Simulation summary

PBE0-D3(BJ)/SMD//B3LYP-D4 run on Ge-O bond breaking by H3PO4(aq) in GeO2 modeled as a Ge(OH)3-OGe(OH)3 cluster, without additional explicit water molecules, etchant 1 mol L⁻¹, associative route (remark: this method missed its lab check; the change with temperature is unreliable) finished: log10 of the Eyring rate per bond in s⁻¹ (80 °C, 1 mol/L of etchant) = 6.7, log10 of the Eyring rate per bond in s⁻¹ (160 °C, 1 mol/L of etchant) = 6.8
r2SCAN-D4/SMD//B3LYP-D4 run on the aqueous oxidation of the Si-Si bond of Si(SiH3)F2-SiH3 (a cluster model of silicon) by HO2⁻, 2 further explicit waters, etchant at 1 mol/L, multistep oxidation (remark: this method missed its lab check; the change with temperature is unreliable) finished: log10 of the Eyring rate per bond in s⁻¹ (80 °C, 1 mol/L of etchant) = 8.1
ωB97M-V/C-PCM//B3LYP-D4 run on aqueous cleavage of the Si-N bond of SiCl(OH)2-NHSiH3 (a cluster model of nitride with leftover Cl) by HO2⁻ (keeping its O-O bond), associative pathway, 3 additional explicit waters, etchant concentration 1 mol/L (remark: this method missed its lab check; the change with temperature is unreliable; ωB97M-V's Si-N barriers are far below those from measured etch rates) finished: log10 of the Eyring rate per bond in s⁻¹ (80 °C, 1 mol/L of etchant) = 2.6
ωB97M-V/C-PCM//B3LYP-D4 run on wet-chemical oxidation of the silicon–germanium bond in Si(OH)2F–GeH3 (SiGe cluster model) by aqueous peracetic acid, 1 M etchant, +3 explicit H2O, multi-step oxidation (remark: this method missed its lab check; the change with temperature is unreliable; ωB97M-V's barriers for Ge and SiGe are far above those from measured etch rates) finished: log10 of the Eyring rate per bond in s⁻¹ (80 °C, 1 mol/L of etchant) = 0.5
LC-ωPBE-D3(BJ)/SMD//B3LYP-D4 run on the aqueous cleavage of the Ti-O bond of Ti(OH)3-OTi(OH)3 (a cluster model of TiO2) by F⁻, no further explicit waters, etchant at 1 mol/L, a path on which the metal first binds the new group (remark: this method missed its lab check; the change with temperature is unreliable; the metal has fewer neighbors than in many solids, so may react far more easily than its film; the metal may hold too few waters; with so few waters the barrier may be far off; ωB97M-V's barriers on metals are below measured ones; forms with a further bridge, which can be much lower, were left out) finished: log10 of the Eyring rate per bond in s⁻¹ (80 °C, 1 mol/L of etchant) = 5.6
ωB97M-V/SMD//B3LYP-D4 run on aqueous cleavage of the Ga-O bond of Ga(OH)2(H2O)-OZn(OH)(H2O)2 (a cluster model of an oxide of In, Ga, Zn or Sn, such as IGZO or ITO) by acid hydrolysis with H3O⁺, hydrolysis in 1 M etchant with 3 extra explicit solvent waters (remark: this method missed its lab check; the metal has fewer neighbors than in many solids, so may react far more easily than its film; the metal may hold too few waters; ωB97M-V's barriers on metals are below measured ones; forms with a further bridge, which can be much lower, were left out) finished: log10 of the Eyring rate per bond in s⁻¹ (25 °C, 1 mol/L of etchant) = 1.1
r2SCAN-D4/SMD//B3LYP-D4 run on aqueous Si-Ge scission with OH⁻ as the etching species (Si(GeH3)(OH)2-GeH3 cluster for SiGe), associative pathway, 6 additional explicit waters, etchant concentration 1 mol/L (remark: this method missed its lab check; the change with temperature is unreliable; ωB97M-V's barriers for Ge and SiGe are far above those from measured etch rates) finished: log10 of the Eyring rate per bond in s⁻¹ (80 °C, 1 mol/L of etchant) = 4.0
r2SCAN-D4/SMD//B3LYP-D4 run on the aqueous cleavage of the Si-O bond of SiF3-OSi(NH2)3 (a cluster model of silicon oxynitride) by H3PO4, 3 further explicit waters, etchant at 1 mol/L, associative path (remark: this method missed its lab check; the change with temperature is unreliable) finished: log10 of the Eyring rate per bond in s⁻¹ (80 °C, 1 mol/L of etchant) = 8.9, log10 of the Eyring rate per bond in s⁻¹ (160 °C, 1 mol/L of etchant) = 10.0
DLPNO-CCSD(T)/CBS//B3LYP-D4 plus ωB97M-V/SMD solvation run on the aqueous cleavage of the B-F bond of [BF3-F]⁻ by water (helped by HF), 3 further explicit waters, etchant at 1 mol/L, direct path with no adduct (remark: this method missed its lab check; the change with temperature is unreliable) finished: log10 of the Eyring rate per bond in s⁻¹ (80 °C, 1 mol/L of etchant) = -9.7
r2SCAN-D4/SMD//B3LYP-D4 run on Si-O bond cleavage of cluster SiH2(GeH3)-OH (modelling SiGe) by aqueous OH⁻, associative pathway, 3 additional explicit waters, etchant concentration 1 mol/L (remark: this method missed its lab check; the change with temperature is unreliable) finished: log10 of the Eyring rate per bond in s⁻¹ (80 °C, 1 mol/L of etchant) = 4.6
PBE0-D3(BJ)/SMD//B3LYP-D4 run on aqueous Al-N scission with the HF/H3O⁺ pair as the etchant (AlF2(H2O)-NHAl(OH)2(H2O) cluster for AlN), via initial addition of the incoming ligand to the metal, 1 M etchant as a preformed complex, 3 added explicit waters (remark: this method missed its lab check; the change with temperature is unreliable; the metal has fewer neighbors than in many solids, so may react far more easily than its film; the metal may hold too few waters; ωB97M-V's barriers on metals are below measured ones; forms with a further bridge, which can be much lower, were left out) finished: log10 of the Eyring rate per bond in s⁻¹ (80 °C, 1 mol/L of preassociated etchant) = 5.6
LC-ωPBE-D3(BJ)/SMD//B3LYP-D4 run on the aqueous oxidation of the Si-H bond of Si(SiH3)(OH)2-H (a cluster model of silicon) by H2SO5, 3 further explicit waters, etchant at 1 mol/L, its parts already together, multistep oxidation (remark: this method missed its lab check; the change with temperature is unreliable) finished: log10 of the Eyring rate per bond in s⁻¹ (80 °C, 1 mol/L of preassociated etchant) = -4.6, log10 of the Eyring rate per bond in s⁻¹ (130 °C, 1 mol/L of preassociated etchant) = -3.6
LC-ωPBE-D3(BJ)/SMD//B3LYP-D4 run on NH3-facilitated reaction of water with SiH2F-SiH3 (a silicon cluster model) that breaks the Si–Si bond in aqueous solution, associative pathway, 3 additional explicit waters, etchant concentration 1 mol/L (remark: this method missed its lab check; the change with temperature is unreliable) finished: log10 of the Eyring rate per bond in s⁻¹ (80 °C, 1 mol/L of etchant) = 3.6
ωB97M-V/C-PCM//B3LYP-D4 run on wet chemical oxidation of the Si-Si bond of Si(SiH3)2(OH)-SiH3 (Si cluster model) with aqueous H2O2, 1 M etchant, +4 explicit H2O, multi-step oxidation (remark: this method missed its lab check; the change with temperature is unreliable) finished: log10 of the Eyring rate per bond in s⁻¹ (80 °C, 1 mol/L of etchant) = -3.1
ωB97M-V/C-PCM//B3LYP-D4 run on aqueous Sc-N scission with OH⁻ as the etching species (Sc(OH)F(H2O)-NHSc(OH)2(H2O) cluster for ScN), hydrolysis in 1 M etchant with 3 extra explicit solvent waters (remark: this method missed its lab check; the change with temperature is unreliable; the metal has fewer neighbors than in many solids, so may react far more easily than its film; the metal may hold too few waters; ωB97M-V's barriers on metals are below measured ones; forms with a further bridge, which can be much lower, were left out) finished: log10 of the Eyring rate per bond in s⁻¹ (80 °C, 1 mol/L of etchant) = 6.2
ωB97M-V/C-PCM//B3LYP-D4 run on aqueous oxidation of the Si-Si bond of SiF-Si at a corner of a ten-atom cage cut from silicon and capped with H, as on a (111) face (a cluster model of silicon) by H2O2 with F⁻, 1 mol dm⁻³ preassociated etchant, 3 further water molecules treated explicitly, oxidation in more than one elementary step (remark: this method missed its lab check; the change with temperature is unreliable) finished: log10 of the Eyring rate per bond in s⁻¹ (80 °C, 1 mol/L of preassociated etchant) = 0.6